DFT (PBEsol) gives OsFeP2 (Pmc21) a calculated band gap Eg of 0.00 eV.

HSE12+SOC gives the (100) surface of Hf2Zr2Nb3N7 (C2/m) (9.9 Å film) a calculated band gap Eg of 0.00 eV.

HSE12s+SOC predicts that the (11-20) surface of CaHgBr2 (R-3m) (6.2 Å film) has a calculated band gap Eg of 3.44 eV.

HSE06 hybrid DFT gives SrPb5Te6 (P-31m) a calculated band gap Eg of 0.50 eV.

r2SCAN meta-GGA gives a (010)-oriented ordered Ga2Se1.5Te1.5 surface (Cm) (4.0 Å film) a calculated band gap Eg of 1.87 eV.

r²SCAN+SOC gives a (010)-oriented ZrTiPt2Si2 surface (Pmc21) (22.3 Å film) a calculated band gap Eg of 0.00 eV.

HSE06+D3(BJ) gives an ultrathin sheet of Ge3As2P (C2/m) (2 layers) a calculated band gap Eg of 1.59 eV.

LAK gives Al2BNP2 (Cm) a calculated band gap Eg of 0.93 eV.

rVV10 gives a sheet of VPtSe4 (C2/m) (1 layer) (remark: doubtful: the gap is so narrow that the bands may be crossed or inverted) a calculated band gap Eg of 0.10 eV.

HSE06 hybrid DFT gives a (10-10)-oriented LaPdIn surface (P-62m) (19.7 Å film) a calculated band gap Eg of 0.00 eV.

HSE06 hybrid DFT gives a (10-10)-oriented Cr2Al surface (P-3m1) (7.0 Å film) a calculated band gap Eg of 0.00 eV.

HSE06 hybrid DFT predicts that a (10-10)-oriented Mn2ZnC surface (P63/mmc) (4.9 Å film) has a calculated band gap Eg of 0.00 eV.